Simulation summary

ZrIrSb (F-43m), -2.4% biaxial strain in the (001) plane / DFT-PBEsol / V/N: 20.2 Å^3/atom
NaIr2 (#227) / DFT-r2SCAN / V/N: 16.8 Å^3/atom